DFT results

Calculations on the (100) surface of BiIrTe (space group P213) with r²SCAN yield an E$_{vac}$ − E$_{VBM}$ of 4.74 eV.

Calculations on Mg4Te3S (space group P-4m2) with HSE yield a calculated minimum vertical gap between the valence and conduction bands of 2.99 eV.

Calculations on BaCo(PO4)F (space group P212121) with PBEsol+DMFT at 600 K with no U on the anions, paramagnetic, at long wavelengths yield a static electronic refractive index (DFT+DMFT) of 1.77.

Calculations on LiPtGe (space group #62) with GGA-PBEsol yield a shear modulus G of 28 GPa and a Young's modulus of 76 GPa.

Calculations on HfTi$_4$Bi$_4$(310) surface (space group #87) with GGA-PBEsol yield a surface energy of 0.69 J m-2.

Calculations on Ba$_3$WO$_6$ (tribarium tungstate) (space group #225) with r2SCAN with the gap of HSE06, with independent particles yield a max. principal RI (λ = 450 nm) of 2.13.

Calculations on Sc$_2$AgSi$_2$ (space group #127) with r2SCAN+rVV10 yield a shear modulus G of 69 GPa and a Young's modulus of 171 GPa.

Calculations on CsCrN$_2$ (space group #227) with r2SCAN, from the Fermi surface yield an average unscreened plasma frequency of 3.02 eV.

Calculations on CrB-type VB (space group Cmcm) with r²SCAN yield a shear modulus G of 247 GPa and a Young's modulus of 577 GPa.

With HSE, we obtain for Sb$_2$TeS$_2$ (space group #12) a calculated minimum vertical gap between the valence and conduction bands of 1.73 eV.

With r²SCAN, we obtain for LaLu$_3$S$_6$ (space group #11) a r2SCAN phonon thermal conductivity in the a direction at 300 K from Boltzmann transport theory of 2.45 W/(m K), a lattice thermal conductivity along the b axis at 300 K (BTE, r2SCAN) of 4.34 W/(m K), a lattice thermal conductivity along [001] at 300 K obtained by solving the BTE with r2SCAN force constants of 3.33 W/(m K), a phonon mean free path at 50% cumulative lattice thermal conductivity at 300 K (BTE, r2SCAN) of 38.3 nm, a κ$_L$ (avg., isotopically pure, 300 K, r2SCAN-BTE) of 3.41 W/(m K) and a fractional four-phonon contribution to the inverse lifetime of heat-carrying phonons at 300 K from Boltzmann transport theory at the r2SCAN level of 4.5 %.

With r²SCAN, we obtain for apatite-type Sr$_5$(PO$_4$)$_3$F a shear modulus G of 43 GPa and a Young's modulus of 110 GPa.